r²SCAN+rVV10 gives ThCoSi in I4_1md a density of 9.24 g/cm³, an energy above competing phases of 62 meV/atom, a cohesive energy of 6.00 eV/atom and a states at Fermi level of 0.69 per eV per atom.
r2SCAN predicts that CdHfO3 in R-3 has a density of 8.57 g/cm³, an energy above competing phases of 25 meV/atom and a cohesive energy of 5.95 eV/atom.